Computed values

Q: What does HSE give for Mg2GeTe4 (space group Pnma)?
A: The calculated energy gap is 1.14 eV.

Q: What does the Bethe-Salpeter equation for an X-ray absorption spectrum (on r2SCAN's bands) give for Li4Ca(O2)3 (space group P-6c2)?
A: The BSE absorption cross-section at the first O K-edge peak is 5.41 Mb.